Calculated properties

PET-OMat-S (machine-learned potential) run on La1 Mn1 P2 (space group R-3m) finished: enthalpy of formation = -0.88 eV/atom
r²SCAN run on As3 Ga8 P4 Sb1 (space group P3m1), at the lattice parameters of In8P4As3Sb finished: mean nearest-neighbour distance = 2.581 Å, average nearest-neighbor distance at the 4-coordinate Ga site = 2.627 Å
PBEsol run on Ag1 Pd2 Zn1 (space group P4/mmm), initial structure: P4/mmm (remark: without LO-TO splitting) finished: highest Γ-point phonon frequency = 222 cm⁻¹
PET-MAD-S 1.6 (machine-learned potential) run on Au4 Pd3 Ta2 (space group C2/m) (remark: without LO-TO splitting) finished: highest Γ-point phonon frequency = 189 cm⁻¹